DFT results

crystal, space group, system, theory, result
Pb2ZrTiO6, "R3m, No. 160", Zn_i center, DD-RSH-CAM, dNN(Zn–O) at q = +2 2.01 Å; dNN(Zn–O) at q = +1 2.01 Å
ceria (CeO2), -, Zn_i center, r2SCAN meta-GGA, dNN(Zn–O) at q = +1 2.12 Å